First-principles data

We ran r²SCAN+rVV10 on SnP₂S₆ in Pnn2 and found that its density is 3.13 g/cm³ and its cohesive energy is 3.55 eV/atom.

We ran DFT-r2SCAN on Ga₂CaH₂ in P3̄m1 and found that its volume is 14.2 Å³ per atom.